Computed values

At the rev-vdW-DF2//PBE0-D3(BJ) level, the gas-phase reaction (CH3)2NNH2 → CH3NCH2 + NH3 (remark: not checked against measurements) shows a reaction enthalpy ΔrH at T = 298 K of -39.3 kJ/mol.
At the ωB97M-V//ωB97X-D3(BJ) level, the gas-phase formation of SiCl3OCHO and H2 from SiHCl3 and HCOOH by protonolysis shows an enthalpy change of the reaction at 298 K of -74.5 kJ/mol, a reaction Gibbs energy ΔrG at 100 °C and 1 bar of -57.8 kJ/mol, a reaction Gibbs energy ΔrG at 200 °C and 1 bar of -53.5 kJ/mol, a reaction Gibbs energy ΔrG at 300 °C and 1 bar of -49.4 kJ/mol and a reaction Gibbs energy ΔrG at 400 °C and 1 bar of -45.6 kJ/mol.